{"formula": "BaScP2O8", "sg": "P-3m1", "case": "Sb substituting for P, 1 in 6", "xc": "HSE06", "density of electronic states g(E) within roughly 0.4 eV on either side of the Fermi level [states/eV per atom]": 0.574}
{"formula": "tricopper silicide (Cu3Si)", "sg": "#221", "case": "(1 1 1) facet, 8.3 Å film", "xc": "HSE03", "remark": "doubtful: it includes the strain energy of another functional's geometry", "specific surface energy [J m⁻²]": 1.1}
{"formula": "rutile SnO2", "sg": "P42/mnm", "case": "Ta substituting for Sn, 1 in 8", "xc": "PET-MAD-S 1.6+D3(BJ) (machine-learned potential)", "energy of substitution [eV]": -3.7}
{"formula": "AgBPt2", "sg": "#160", "xc": "HSE06", "density of electronic states g(E) within roughly 0.2 eV on either side of the Fermi level [states/eV per atom]": 0.186, "avg. Fermi velocity v_F [10⁵ m/s]": 8.511}
{"formula": "O7Sn2Sr3", "sg": "#63", "xc": "PBEsol+D3(BJ)", "calculated maximum gap around the Fermi energy [eV]": 2.433, "calculated electronic gap between occupied and empty levels [eV]": 2.433}
{"formula": "CaNbO3", "sg": "Pnma", "case": "(100) surface, 8.5 Å film", "xc": "HSE06", "WF [eV]": 2.8}
{"formula": "Ag2NbPd9", "sg": "#123", "case": "platinum substitutional on palladium (site 1 of 4), 1 in 18", "xc": "PBEsol", "density of electronic states g(E) within roughly 0.4 eV on either side of the Fermi level [states/eV per atom]": 0.844}
{"formula": "AsCaPt", "sg": "#187", "xc": "PBEsol", "density of electronic states g(E) within roughly 0.4 eV on either side of the Fermi level [states/eV per atom]": 0.435}
{"formula": "PtCoO2", "sg": "R-3m", "case": "Ca substituting for Pt, 25% Ca", "xc": "mBEEF", "density of electronic states g(E) within roughly 0.4 eV on either side of the Fermi level [states/eV per atom]": 0.104}
{"formula": "Cu2MoSe4", "sg": "#111", "case": "isolated sheet, 1 layer", "xc": "r2SCAN+rVV10", "formation energy per atom [eV per atom]": -0.3}
{"formula": "BiCl6CsMn", "sg": "#149", "xc": "HSE06", "calculated electronic band gap [eV]": 4.8}
{"formula": "AlGaMgO4", "sg": "#74", "xc": "evGW0@r2SCAN", "calculated electronic band gap [eV]": 6.8}